DFT results

| compound | symmetry | case | functional | result |
|---|---|---|---|---|
| Ir₆NbTa | P6̄m2 | - | PBEsol | density of states within about 0.2 eV of the Fermi level 0.341 states/eV per atom |
| Co₄Mn₃Si | I4/mmm | - | PBEsol | density of states within about 0.2 eV of the Fermi level 0.564 states/eV per atom; spin polarisation near the Fermi level 94.58 %; largest spin moment on one atom 2.840 μB; magnetocrystalline anisotropy (positive for an easy axis) 0.007 meV/atom; magnetocrystalline anisotropy per volume (positive for an easy axis) 0.105 MJ/m³; orbital moment of the most magnetic element 0.012 μB |
| Ni₃Co₅Pt₂ | P3m1 | at 10 GPa | r2SCAN | density of states within about 0.2 eV of the Fermi level 0.905 states/eV per atom; spin polarisation near the Fermi level -70.05 %; largest spin moment on one atom 2.011 μB |
| Ta2Nb2CN | P3m1 | - | PBEsol | density of states within about 0.2 eV of the Fermi level 0.387 states/eV per atom |
| Nb3CrAl2C2 | P3m1 | - | HSE06 | density of states within about 0.2 eV of the Fermi level 0.301 states/eV per atom |
| ZnAl₅Y₄ | Amm2 | under uniaxial strain of +1% in the [100] direction, other dimensions fixed | PBEsol | density of states within about 0.2 eV of the Fermi level 0.796 states/eV per atom; energy relative to the unstrained cell 1.031 meV/atom; uniaxial stress, positive in tension 1.519 GPa |
| PtLaGeSi | Cmcm | - | r2SCAN | density of states within about 0.2 eV of the Fermi level 0.320 states/eV per atom |
| Sn₄Sc₂Y | Immm | - | rev-vdW-DF2 | density of states within about 0.2 eV of the Fermi level 0.515 states/eV per atom |
| Zn₂Ag₅ | I4/mmm | - | r2SCAN | density of states within about 0.2 eV of the Fermi level 0.253 states/eV per atom |
| zirconium monoboride | Pnma | - | r²SCAN+SOC | density of states within about 0.2 eV of the Fermi level 0.574 states/eV per atom |
| PtPdHgIn | Pmmm | at 12 GPa | WC | density of states within about 0.2 eV of the Fermi level 0.414 states/eV per atom; mean Fermi velocity 6.942 10⁵ m/s |
| ZnAuLaAs₂ | P3m1 | - | LDA | density of states within about 0.2 eV of the Fermi level 0.071 states/eV per atom |